First-principles data

Within r2SCAN+rVV10, BiFeO3(11-20) on a SnO2(100) substrate is found to have a work of separation of 2.18 J/m² and an interface dipole of -2.33 eV. Within DFT-r2SCAN, the 197Au Mössbauer spectrum of Ir2AuIn4 (space group R-3m) is found to have a quadrupole splitting (Au) of -4.83 mm/s, a field gradient Vzz (Au) of -45.5 ×10²¹ V/m² and a field gradient's asymmetry (Au) of 0.00.